First-principles data

Task: estimate the MACE-MPA-0 (machine-learned potential) result for a neutral O vacancy defect (2-fold site) in KLaTi2O6 (C2/m, #12) (supercell size: 30 atoms, reference: pure elements).
Answer: E_form 5.76 eV